Calculated properties

At the LDA level, GaAl3As2Sb2 in No. 8 shows a formation energy per atom of -0.29 eV per atom.
At the r²SCAN level, a silver-on-molybdenum substitution in A15 trimolybdenum silicide in No. 223 (on 1 of 24 sublattice sites) (remark: doubtful: the average over energy may be far from the value at the Fermi level itself, and can even change the other way) shows an average DOS within approximately ±0.4 eV of the Fermi level of 0.496 states/eV per atom.
According to HSE06, CaP3 in C2/m (remark: doubtful: it includes the strain energy of another functional's geometry) has a formation energy per atom of -0.70 eV per atom.
At the r²SCAN level, a neutral interstitial lithium atom in CsMnTe2 in No. 2 (32 atoms per supercell, pure elements as reference) shows a formation enthalpy of -0.96 eV.
At the LDA level, Na substituting for Bi in rhombohedral Bi2Se3 in R-3m (1 in 14) (remark: doubtful: it includes the strain energy of another functional's geometry) shows an energy of substitution of 0.17 eV.
At the HSE06 level, Au substituting for Pt (14-fold site) in Mg4Pt3 in R-3m (1 in 12) shows an energy of substitution of 0.66 eV.
At the LDA level, a selenium-on-chlorine substitution (site 2 of 4) in gallium(I) tetrachloroaluminate (GaAlCl4) in No. 14 (on 1 of 16 sublattice sites) shows a net spin magnetic moment per cell of 1 μ_B and a maximum local spin moment of 0.287 μ_B.
At the rVV10 level, HfTeSe4 in No. 12 shows a V/N of 27.4 A^3/atom.
According to PET-MAD-S 1.6 (machine-learned potential), the (10-10) Y2Ir3Ga surface in No. 194 (film thickness 14.2 Å) has a surface energy σ of 2.03 J/m^2.
At the r2SCAN+rVV10+SOC level, TaTi2SnSe8 in No. 156 shows an average DOS within approximately ±0.4 eV of the Fermi level of 0.333 states/eV per atom.
According to r²SCAN, a neutral interstitial carbon atom in MnPd3 in No. 194 (24 atoms per supercell) has an average DOS within approximately ±0.4 eV of the Fermi level of 0.663 states/eV per atom, a DOS spin polarization near EF of -13.88 %, a net spin magnetic moment per cell of 27.3 μ_B and a maximum local spin moment of 4.268 μ_B.
At the r2SCAN+rVV10 level, MgLaNiAl in Cmc21 shows a V/N of 20.2 A^3/atom.
According to PBEsol, the (1 0 0) ScCuB surface in No. 63 (film thickness 6.8 Å) has a calculated bandgap energy of 0.00 eV.
At the BEEF-vdW level, Mn2Cr3WB8 in No. 5 (remark: doubtful: it includes the strain energy of another functional's geometry) shows a ΔH_mix relative to MnCr2B4 (Immm) and MnW2B4 (Immm) of 7.310 meV per atom.
At the r²SCAN level, the (100) surface of AuAg2SiSe4 in I-42m (11.5 Å film) shows an average nearest-neighbor distance of 2.380 angstrom, a slab thickness between the outermost nuclei of 11.69 angstrom and a minimum interatomic distance of 2.220 angstrom.
According to r²SCAN, a neutral vacancy on the tantalum sublattice (next to 12 Mn and 4 Ta) in TaMn3 in No. 156 (36 atoms per supercell) (remark: not the ground state; doubtful) has an average displacement of first-nearest-neighbor atoms away from the defect site of -0.006 angstrom and a largest displacement of a host atom of 0.067 angstrom.